{"formula": "cubic TiMnFeGe", "sg": "F-43m", "case": "(111) surface, Mn-terminated, with Ge beneath", "xc": "r2SCAN", "work function [eV]": 3.18}
{"formula": "cubic CoRh2O4", "sg": "Fd-3m", "case": "neutral Co vacancy defect (VCo), Co-rich", "xc": "r2SCAN+U", "Δμ_tot [Bohr magnetons]": 5}
{"formula": "HgCdTe2", "sg": "P-4m2", "case": "Cd migration by the vacancy mechanism, charge: 2, path: the easiest that leads in all three directions", "xc": "r2SCAN+rVV10 on a learned potential's paths", "3D percolation barrier for hops only between the migrating ion's own lattice sites [eV]": 1.08}
{"formula": "monoclinic Ag2BiTe3", "sg": "P2_1/m", "xc": "r2SCAN+rVV10", "V/N [Å³/atom]": 29.4}
{"formula": "Bi2O2(TeO3)", "sg": "Aem2", "case": "Pb on Bi's site, site 4c at 0.38 0.25 0.48, in the growth that favours it most", "xc": "r2SCAN+rVV10 with HSE06 band edges", "remark": "further charges may be stable", "formation energy at the VBM for charge state -1 [eV]": 2.20}
{"formula": "cubic Mg6TiO8", "sg": "Fm-3m", "case": "interstitial O (O_i)", "xc": "r2SCAN with HSE06 band edges", "zero-phonon energy for electron capture at a centre of charge +1 [eV]": 4.07, "relaxation energy for electron capture in charge state +1 [eV]": 1.51, "emission peak energy for radiative electron capture in charge state +1 [eV]": 2.57, "PL FWHM (300 K, electron capture, initial charge +1) [eV]": 0.84}
{"formula": "defect chalcopyrite HgAl2Se4", "sg": "I-4", "case": "Si on Al's site, site 2c at 0 0.5 0.25, in the growth that favours it most", "xc": "r2SCAN with HSE06 band edges", "ΔH_f (E_F = E_VBM + E_g/2) [eV]": 0.02}
{"formula": "orthorhombic ordered Ga0.5Al0.5N", "sg": "Pmc2_1", "case": "N-site O (ON), site 2b at 0.5 0.34 0.87", "xc": "r2SCAN with HSE06 band edges", "remark": "further charges may be stable", "unpaired electron count at charge +1": 0.00, "unpaired electron count at charge 0": 1}